Simulation summary

| Compound | Symmetry | Case | Theory | Mean outward shift of the defect site's first shell of neighbours [Å] | Largest shift of a host atom [Å] |
|---|---|---|---|---|---|
| ScMnAsO | P4/nmm | neutral Mn vacancy, 32-atom cell | r²SCAN | -0.108 | 0.295 |
| PdCu4Sb | F-43m | neutral Sb-on-Cu antisite, 24-atom cell | r²SCAN | 0.069 | 0.260 |
| InGa3Al2N6 | P3m1 | neutral N vacancy (site 4 of 6), 36-atom cell | r²SCAN | -0.015 | 0.038 |
| TaVMo8Si6 | C2 | neutral vanadium-on-Si antisite (next to 8 Mo and 2 Si), 32-atom cell | r²SCAN | 0.010 | 0.037 |
| CsRbK2Cl4 | P2/m | neutral Rb-on-Cs antisite, 32-atom cell | r²SCAN | -0.097 | 0.100 |
| Sc3Pt4In | R-3m | neutral Sc vacancy (14-fold site), 32-atom cell | r²SCAN | -0.056 | 1.006 |
| MgCd3S3Se | P3m1 | neutral Cd vacancy (site 3 of 3), 32-atom cell | r²SCAN | -0.165 | 0.174 |
| Co4AsSb3 | Pmm2 | neutral Co-on-Sb antisite (site 2 of 3), 32-atom cell | PBEsol | -0.062 | 0.086 |
| LaScO3 | P21/m | neutral La-on-Sc antisite, 30-atom cell | HSE06 | 0.126 | 0.447 |
| ordered Ga0.25Al0.75Sb | Amm2 | neutral Sb vacancy (next to 2 Al and 2 Ga), 32-atom cell | r²SCAN | -0.273 | 0.545 |
| ScNi2Au | P4/mmm | neutral Sc-on-Ni antisite, 32-atom cell | r²SCAN | 0.070 | 0.166 |
| Sn3Sb2As | I4/mmm | neutral Sn vacancy (next to 1 As and 5 Sb), 30-atom cell | r²SCAN | -0.017 | 0.152 |
| Ti2Pt2Cu2InAl | P-4m2 | neutral Ti-on-Al antisite, 32-atom cell | r²SCAN | 0.004 | 0.131 |
| InGa3Al4As8 | Pm | neutral As-on-Ga antisite (site 2 of 3), 32-atom cell | r²SCAN | 0.130 | 0.504 |
| YSc7 | Fm-3m | neutral Y vacancy, 32-atom cell | r²SCAN | -0.018 | 0.029 |
| K2Pb2AsSb | P3m1 | neutral Sb-on-Pb antisite (next to 3 Sb), 24-atom cell | r²SCAN | 0.023 | 0.112 |